Simulation summary

Compound; Space group; System; Method; Remark; Result
silver tin manganese telluride AgSnMnTe₃; P2₁/m, monoclinic; (010) slab, 8.1 Å film; r2SCAN; -; "DOS near E_F (about ±0.2 eV) 0.302 states/eV per atom; spin polarisation of the electronic states near the Fermi level 96.89 %; highest spin moment of any atom 4.013 μB"
Nb₅V intermetallic; C2/m, monoclinic; (100) slab, 14.5 Å film; r2SCAN; -; DOS near E_F (about ±0.2 eV) 1.179 states/eV per atom
Ta₂W intermetallic; -; (110)-cut slab, about 9 Å thick ({611} on the underlying cubic axes), with Mn for the outermost W; PBEsol; -; "DOS near E_F (about ±0.2 eV) 1.036 states/eV per atom; spin polarisation of the electronic states near the Fermi level -1.75 %; highest spin moment of any atom 2.874 μB"
Ag₄CuIn intermetallic; Amm2, orthorhombic; (010) slab, 5.9 Å film; PBEsol; doubtful; DOS near E_F (about ±0.2 eV) 0.333 states/eV per atom
TaV₂Ru intermetallic; F4̄3m, cubic; (110) slab, 8.6 Å film; PBEsol; -; DOS near E_F (about ±0.2 eV) 1.089 states/eV per atom
TaMo intermetallic; Pmmm, orthorhombic; (110) slab, 11.7 Å film; PBEsol; -; DOS near E_F (about ±0.2 eV) 0.739 states/eV per atom
rhodium zinc germanide Rh₂ZnGe; P4/mmm, tetragonal; -; PBEsol; -; "DOS near E_F (about ±0.2 eV) 0.376 states/eV per atom; ⟨v_F⟩ 4.518 10⁵ m/s; polycrystalline shear modulus in the Voigt-Reuss-Hill approximation 56.64 GPa; Young's modulus (Voigt–Reuss–Hill average) 155.6 GPa; elastic tensor component C11 276.4 GPa; elastic tensor component C12 181.4 GPa"
Nb₄Ru₅Ir intermetallic; P1̄, triclinic; (100) slab, 8.9 Å film; optB86b-vdW; -; DOS near E_F (about ±0.2 eV) 0.758 states/eV per atom